Calculated properties

According to r²SCAN+rVV10, the reaction [C2H4S2]H* + Hf(NMe2)4 → [C2H4S2]Hf(NMe2)3* + HNMe2 (Hf(NMe2)4 = tetrakis(dimethylamido)hafnium) at a full inhibitor layer of 1,2-ethanedithiol (bound by ethanedithiol + OH* → C2H5S2* + H2O; 3.3 per nm²), less one molecule per cell, on amorphous HfO$_2$ with 6.7 OH/nm² (1.19 nm² cell) (remark: not checked against measurements; one patch of a glass that a learned potential made) has a transition-state level, with the zero of energy at the separated reactants of -0.76 eV, an energy of the adsorbed products relative to the separated reactants of -1.47 eV and a reaction energy to the fully separated products, referenced to the separated reactants of -0.79 eV.